WC run on orthorhombic ordered Ga0.5Al0.5BAs2 (Amm2, #38), Hg(Ga) defect, 1 in every 4 substituted (remark: doubtful) finished: total magnetic moment per cell = 0.017 μ_B, largest on-site spin moment = 0.002 μ_B
GFN1-xTB (tight binding) run on monoclinic Zr4MgSe8 (C2/m, #12), I(Se) defect (site 1 of 3), 1 in every 16 substituted (remark: doubtful: it relaxed to a cell whose proportions differ from the given one's by over 8%) finished: density of states within about 0.4 eV of the Fermi energy = 1.963 states/eV per atom
MN12-SX run on Fr4SbAs5 (Cm) finished: calculated energy band gap = 0.65 eV
GGA-PBEsol run on tetragonal InPt4P (P4/mmm, #123), neutral Pt(In) defect, 24-atom supercell, elemental reference states finished: formation energy E_f = 1.93 eV
optPBE-vdW run on SrZnGa2 (Cmcm), (001) surface, 6.7 Å film (remark: doubtful: it includes the strain energy of another functional's geometry) finished: surface energy γ = 0.65 J m-2
PBEsol+DMFT run on Mn3Ga (P21/m) finished: largest long-lived d-shell local moment in the paramagnetic state = 1.665 μ_B, maximum instantaneous local moment of a d shell = 2.533 μ_B
LDA run on Ag4Al5 (P-1), Li substituting for Ag (site 1 of 2), 1 in 16 (remark: doubtful: it includes the strain energy of another functional's geometry) finished: energy of substitution = -0.36 eV
HSE06 run on triclinic KGeCl3 (P-1, #2) finished: lattice parameter along the a axis = 5.718 Å, cell parameter along the b axis = 7.048 Å, cell parameter along the c axis = 8.114 Å
r2SCAN+rVV10 run on Cs2AuBr7 (I4/mmm), neutral Br vacancy (next to 1 Br), 30-atom cell finished: total magnetic moment per cell = 1 μ_B, largest on-site spin moment = 0.302 μ_B
optB86b-vdW run on orthorhombic CaGe2O5 (Pbam, #55), C(O) defect (site 3 of 4), 1 in every 20 substituted (remark: doubtful: it includes the strain energy of another functional's geometry) finished: energy of substitution = 7.03 eV
TM run on trigonal Ga12Pd11NiHf12 (P3, #143) finished: density of states within about 0.4 eV of the Fermi energy = 0.431 states/eV per atom
r²SCAN run on orthorhombic AlTi2HfN (Cmcm, #63), neutral V(Ti) defect, supercell of 30 atoms finished: mean outward relaxation of the nearest neighbours around the defect = 0.103 Å, largest displacement magnitude among host-lattice atoms = 0.105 Å